DFT results

Q: What does HSE06 on r²SCAN geometries give for Bi-substituted AlN (P63mc, N-site dopant fraction 2.78%, dopant concentration 1.3×10²¹ cm⁻³) (periodic dopants in the neutral charge state, lattice vectors of the r2SCAN-relaxed undoped host, spin-orbit effects omitted) (remark: not checked against measurements)?
A: The computed mean energy of the second-lowest Bi p level in the gap (above the valence band edge) is 2.39 eV, the computed bottom of the second-lowest Bi p level in the gap (above the valence band edge) is 2.32 eV, the computed top of the second-lowest Bi p level in the gap (above the valence band edge) is 2.50 eV, the filling of the second-lowest Bi p level in the gap is 100 % and the share on Bi of the second-lowest Bi p level in the gap is 45 %.